Calculated properties

At the HSE level, ZnSnP2 (space group Cm, no. 8) shows a theoretical least direct gap of 1.37 eV. When ZnSnP2 (I-42d) is measured, the band gap is 1.62 eV.

At the r2SCAN+rVV10 level, Cd4(BH4)I7 (space group P3m1, no. 156) shows a volume of 26.6 Å³/atom.

According to r2SCAN+rVV10, PdAuSe4 (space group C2/m, no. 12) (no spin) has a formation energy of -0.15 eV/atom.

According to r2SCAN+rVV10, LiGaTe2 (space group P3m1) has a net magnetic moment of 0.00 μB/atom.

At the r²SCAN level, KZn8GaAl10S24 (space group P1) shows a hole self-trapping energy of 1.01 eV and a depth of the self-trapped hole's level of 2.22 eV.

At the r²SCAN level, NaCa12Sn4SbTe18 (100) (space group Cm, no. 8) shows a surface energy of 0.31 J/m2.

According to revTPSS, Nb4CoGa (space group P4/mcc, no. 124) has a density of 8.61 g/cm³ and a states at Fermi level of 0.83 per eV per atom.

According to r²SCAN, CrTi2N3 (space group P4/nmm) has a shear modulus of 193 GPa and a Young's modulus of 472 GPa.

According to r²SCAN, Na2Ba2(O2)3 (space group C2/m, no. 12) has a volume of 15.3 Å³/atom.

According to r2SCAN+rVV10, the (310) surface of Nb3S4 (space group Pnnm) has a surface energy of 1.49 J/m2.

At the HSE06 with spin-orbit coupling where it matters, averaged at 300 K, over all directions level, HgMoO4 (space group C2/c, no. 15) (carriers: holes) shows a mean hole mass in HSE06 of 1.57 mₑ.

At the HSE06 with spin-orbit coupling level, Cu2AuTaTe4 (space group P-42m, no. 111) shows an excess of the least direct gap over the band gap by HSE06 with spin-orbit coupling of 0.76 eV and a narrowing of HSE06's band gap by spin-orbit coupling of 0.17 eV.

According to r²SCAN, GdGe26Si26P (space group R3m) has a volume of 21.6 Å³/atom.

At the r²SCAN level, KCa2Ni2Ru4Si2P4 (space group I4/mmm) shows a volume of 17.1 Å³/atom.

According to r²SCAN, ZrPt5Al (151) (space group Cmmm, no. 65) has a work function of 4.97 eV.

At the r2SCAN+rVV10 level, TlIn(BO3)2 (space group R-3, no. 148) shows a density-of-states mass of the electrons of 0.49 mₑ, a density-of-states mass of the holes of 5.04 mₑ, an electrons' least distance to the next band, among the states near their edge of 3.89 eV, an electron mass in the lightest direction of 0.40 mₑ, an electron mass in the heaviest direction of 0.79 mₑ and a distance from the electrons' edge to the other spin's of 0.00 eV.

At the r2SCAN+rVV10 level, PdSiSe3 (space group C2/m, no. 12) shows a density of 5.17 g/cm³, an energy above competing phases of -1 meV/atom and a cohesive energy of 3.93 eV/atom.

At the an optimally tuned hybrid with spin-orbit coupling level, Bi2Pt2O7 (space group Fd-3m, no. 227) shows a theoretical band gap of 1.62 eV.

At the the study of a defect in DD-RSH-CAM (with r2SCAN's lattice and size correction) level, H at an interstitial site (H_i) in Ca4Nb2O9 (space group P21/c, no. 14) shows an interstitial hydrogen's donor level below the conduction-band bottom, by DD-RSH-CAM of 1.20 eV, a defect's acceptor level by DD-RSH-CAM, above the valence-band top of 5.20 eV, a defect's deepest level by DD-RSH-CAM, from the nearer band edge of 1.20 eV and a formation energy of interstitial H⁺ at the valence-band top, from H2 gas, by DD-RSH-CAM of -3.30 eV.

At the r2SCAN+U level, CoMnAl2O6 (space group R3, no. 146) shows a largest atomic moment of 2.66 μB, a magnetisation of 0.00 T and a lead of parallel spins over the best other order of -1 meV per magnetic atom.

According to r2SCAN+U, TaV2O6 (space group P1, no. 1) has a density of 6.12 g/cm³ and an energy above competing phases of 87 meV/atom.

According to r2SCAN+rVV10, ordered Hg0.5Cd0.5Te0.2S0.8 (space group I-4, no. 82) has a shear modulus of 15 GPa and a Young's modulus of 40 GPa.

According to r²SCAN, the (10-2) surface of NiPd3Si4 (space group P21/m) (no spin) has a work function of 4.75 eV.

At the r2SCAN+rVV10 level, Cu2ZnGeTe4 (space group I-42m) shows a net magnetic moment of 0.00 μB/atom.